Calculated properties

## amorphous SiO₂ surface bearing 4.1 OH groups per nm², reaction [C5H9O2]* + HfCp(NMe2)3 → NMe2* + [C5H9O2]Hf(C5H5)(NMe2)2 (HfCp(NMe2)3 = (cyclopentadienyl)tris(dimethylamido)hafnium) at a full inhibitor layer of pivalic acid (bound by tBuCOOH + OH* → C5H9O2* + H2O; 2.8 per nm²), 1.45 nm² supercell, gas pressure 10 Pa
transition-state theory on r2SCAN+rVV10 results
remark: not checked against measurements; a spectator ligand has slipped on or left its metal; one patch of a glass that a learned potential made; the slab has a lower form; with estimated vibrations
log10 of the net rate per site in s⁻¹ at 150 °C, ignoring competing reactions: -25.7
log10 of the net rate per site in s⁻¹ at 250 °C, ignoring competing reactions: -22.0
log10 of the net rate per site in s⁻¹ at 350 °C, ignoring competing reactions: -19.4